LAK on r²SCAN geometries run on amorphous InGaZnO4 of low density (5.53 g/cm³), O atom (bonded to 2 In and 1 Zn; to 3 In and 1 Zn without the defect; 2.66 Å from the defect) at an O vacancy holding one H (charge +1; as H on metal; the missing O was bonded to 4 In; nearest metals In at 2.2 Å, In at 2.3 Å, In at 2.5 Å, In at 2.5 Å and Ga at 3.5 Å) (remark: such values missed their lab check; a learned potential made the glass) finished: ¹⁷O quadrupole coupling constant (C_Q) = 4.37 MHz